First-principles data

## GaAlAs2 (space group Cm), neutral Al-on-Ga antisite (site 2 of 4), 32-atom cell, from the pure elements
PET-MAD-S 1.6 (machine-learned potential) results
defect formation energy: -0.35 eV

## PbSnSe2 (space group P4/nmm), neutral Sn_Pb, 32-atom cell, from the pure elements
PBE results
remark: doubtful
defect formation energy: 0.27 eV

## Si2GeSn (space group P-4m2), neutral Si vacancy, under +2% of biaxial strain in the (001) plane, 32-atom cell, from the pure elements
PET-OMAD-S (machine-learned potential) results
defect formation energy: 1.78 eV

## Pd6GeSi2 (space group P31m), neutral Va_Si, 27-atom cell, from the pure elements
LAK results
remark: doubtful: it includes the strain energy of another functional's geometry
defect formation energy: 0.52 eV

## BaPtZnGa (space group R3m), neutral Va_Ba, 32-atom cell, from the pure elements
PBEsol results
defect formation energy: 2.32 eV

## calcium orthogermanate (space group P2_1/c), neutral Ge_Ca (site 2 of 2), 28-atom cell, from the pure elements
PBEsol results
defect formation energy: 4.82 eV

## TiNbRu4Al2 (space group P4/mmm), neutral Al vacancy (site 1 of 2), 32-atom cell, from the pure elements
r2SCAN results
defect formation energy: 5.47 eV

## NbRu2Al (space group Fm-3m), neutral Nb vacancy, 32-atom cell, from the pure elements
SCAN results
remark: doubtful: it includes the strain energy of another functional's geometry
defect formation energy: 5.49 eV

## FePO3 (space group R3m), neutral Va_Fe, 40-atom cell, from the pure elements
PBEsol results
defect formation energy: 2.37 eV

## Zr3S4Se2, neutral Va_Se in a sheet, 27-atom cell, from the pure elements
LDA results
remark: doubtful: it includes the strain energy of another functional's geometry
defect formation energy: 2.54 eV

## ZrTiN2 (space group P4/mmm), neutral Ti_Zr, 32-atom cell, from the pure elements
r2SCAN results
remark: doubtful: it includes the strain energy of another functional's geometry
defect formation energy: 0.07 eV

## InAlSb2 (space group P-4m2), neutral Al vacancy, 32-atom cell, from the pure elements
PBE results
defect formation energy: 2.42 eV

## HfTiSn2S8 (space group C2/m), neutral Hf_Sn, 24-atom cell, from the pure elements
MACE-MPA-0 (machine-learned potential) results
defect formation energy: -3.60 eV

## BaFeNiAl9 (space group P-6m2), neutral Al_i, 24-atom cell, from the pure elements
PBEsol results
defect formation energy: 2.24 eV

## La2Y2Lu2O9 (space group P3m1), neutral O vacancy (next to 1 Lu and 3 Y), 45-atom cell, from the pure elements
PBE results
defect formation energy: 6.38 eV

## K2MgZnF6 (space group Fm-3m), neutral Mg-on-K antisite, 30-atom cell, from the pure elements
revPBE+D3 results
remark: doubtful: it includes the strain energy of another functional's geometry
defect formation energy: 3.33 eV

## NaPd3O4 (space group Pm-3n), neutral Pd_Na, 32-atom cell, from the pure elements
PET-MAD-S 1.6 (machine-learned potential) results
defect formation energy: 4.39 eV

## Sn3SiC4 (space group P-43m), neutral Va_C, 32-atom cell, from the pure elements
LDA results
defect formation energy: 1.56 eV

## SnGeSi6O16 (space group C2), neutral O vacancy (site 2 of 8), 24-atom cell, from the pure elements
PBE results
remark: doubtful: it includes the strain energy of another functional's geometry
defect formation energy: 4.94 eV

## BaSrBiCl (space group P4/mmm), neutral H_i, 32-atom cell, from the pure elements
r2SCAN results
remark: doubtful
defect formation energy: 0.04 eV

## Ni3Sn (space group P6_3/mmc), neutral Ni_Sn, 24-atom cell, Sn-rich
PBEsol results
defect formation energy: 2.00 eV

## BiSb3SeTe5 (space group Cm), neutral Sb vacancy (site 3 of 3), 30-atom cell, from the pure elements
PBE+D3(BJ) results
defect formation energy: 1.82 eV

## InGaS2, neutral Va_In in a sheet, 36-atom cell, from the pure elements
r2SCAN+D4 results
remark: doubtful: it includes the strain energy of another functional's geometry
defect formation energy: 3.15 eV

## In4Sb3As (space group P-43m), neutral H_i, 32-atom cell, from the pure elements
r2SCAN results
remark: doubtful: it includes the strain energy of another functional's geometry
defect formation energy: 0.83 eV